Computed values

According to SevenNet-l3i5 (machine-learned potential), monoclinic ScAlO3 (scandium aluminate) in Cm (under uniaxial strain of -2.4% in the [100] direction, other dimensions fixed) has a strain energy of 4.277 meV/atom and a stress along the uniaxial loading direction (positive for tension) of -5.202 GPa.